Simulation summary

MACE-MPA-0 (machine-learned potential) run on monoclinic Ta3Hf2C5 (Cm, no. 8) finished: volume = 12.3 Å³ per atom
PBEsol run on orthorhombic ZrTiPt2Si2 (Pmn2_1, no. 31) finished: calculated gap between filled and empty levels = 0.000 eV